First-principles data

crystal  symmetry  method  remark  result
Sr2CrWO6  I4/m  r2SCAN meta-GGA  -  density of states within about 0.2 eV of the Fermi level 0.179 states/eV per atom; spin polarisation near the Fermi level -100 %; largest spin moment on one atom 2.282 μB
Ba2CrNbO5S  No. 107  OFR2  not the ground state  volume 14.5 Å³/atom
K2Sb2STe2Se  P1  AM05  -  theoretical smallest direct gap 1.059 eV
PdSi5V4  No. 123  DFT-LDA  doubtful: it includes the strain energy of another functional's geometry  energy of formation -0.28 eV/atom
Co2CuZr2  No. 71  r2SCAN meta-GGA  without LO-TO splitting  top optical phonon 263 cm-1
AuCuHf  No. 129  optB86b-vdW  -  theoretical band gap 0.00 eV
CoRuScZr  No. 99  optPBE-vdW  -  volume 16.5 Å³/atom
Ta2Ru  Fmmm  HISS  -  theoretical band gap 0.00 eV